Pb3TeO4I2 (Amm2)
functional: DFT (PBEsol)
theoretical direct band gap: 2.111 eV

MgHfPtZn (F-43m), neutral interstitial N atom, 32-atom cell, from the pure elements
functional: hybrid DFT (HSE06)
remark: doubtful: it includes the strain energy of another functional's geometry
E_f: -0.34 eV

InGaBi2(110) surface (C2/m), 12.8 Å film
functional: DFT (r2SCAN)
work function: 4.10 eV

TiPt3S8 (P-3m1)
functional: HSE06+D3(BJ)
theoretical widest gap in the density of states around E_F: 0.616 eV
theoretical ε(lowest unoccupied) − ε(highest occupied): 0.616 eV

MnSb2S4 (P-1), N atom occupying a S lattice site (site 2 of 4), 1 in 16
functional: r²SCAN+rVV10
remark: not the ground state; doubtful: the cells may differ in a second way, such as a distortion that only some of them made, so their differences needn't come from the stated change
ΔV_atom/V_atom: -3.360 %

CaScSe2(100) surface (P4/nmm), 4.0 Å film
functional: r²SCAN+rVV10
mean density of states in a window of roughly ±0.2 eV centred on E_F: 0.589 states/eV per atom

Sr4Nb3SbO14 (Cm)
functional: SevenNet-l3i5 (machine-learned potential)
remark: doubtful: the cell and its end members may not have kept one structure
enthalpy of mixing ΔH_mix from the Cmc21 end members Sr2Nb2O7 and Sr2Sb2O7: -5.233 meV/atom

AgAl5 (P4/mmm), Cd atom occupying an Al lattice site (site 1 of 3), 1 in 20
functional: r²SCAN-L
mean density of states in a window of roughly ±0.4 eV centred on E_F: 0.387 states/eV per atom

SrTaIr(100) surface (P4/nmm), 9.0 Å film
functional: vdW-DF2
mean density of states in a window of roughly ±0.2 eV centred on E_F: 1.131 states/eV per atom

SrNiCu2 (R3m), (11-20) surface, 4.1 Å film
functional: DFT (r2SCAN)
E_surf: 1.17 J/m2

AgIn5 (I4/mcm), Sn atom occupying an In lattice site (9-fold site), 1 in 20
functional: r²SCAN+SOC
mean density of states in a window of roughly ±0.4 eV centred on E_F: 0.409 states/eV per atom

Ag3Cu (P4/nmm)
functional: DFT-LDA
theoretical energy band gap: 0.00 eV